DFT results

crystal; space group; system; method; remark; result
Si2CGe; I-42d; (110) surface, 8.8 Å film; DFT (LDA); doubtful: it includes the strain energy of another functional's geometry; surface energy 1.72 J m-2
SrCaZr2Nb4O16; C2; -; MACE-MPA-0 (machine-learned potential); -; compression modulus 133 GPa